baddeleyite-type HfO2, (C_O + La_Hf) complex, charge +2, spin 1/2, on the O site with 3 Hf at a mean 2.08 Å, about C1 symmetry, nucleus: Hf with 7 O at 2.02 to 2.27 Å, 3.21 Å from the atom with the most spin by hybrid DFT (HSE06) (remark: the isotropic part lacks core polarization) => smallest-magnitude principal value of the ¹⁷⁷Hf hyperfine tensor 28.2 MHz, ¹⁷⁷Hf A-tensor eigenvalue of intermediate magnitude 28.7 MHz, hafnium-177 hyperfine interaction tensor eigenvalue farthest from zero 34.5 MHz